MgO (Fm-3m), B on Mg's site next to B on Mg's site, charge -1, spin 1/2, about C2v symmetry, nucleus: Mg with 6 O at 1.91 to 2.14 Å, 4.4 Å from the atom with the most spin, mean of 2 alike by DD-PBE0 on HSE06 geometries => e²qQ/h for ²⁵Mg -14.5 MHz, Voronoi atomic spin population ρ 0.006 electrons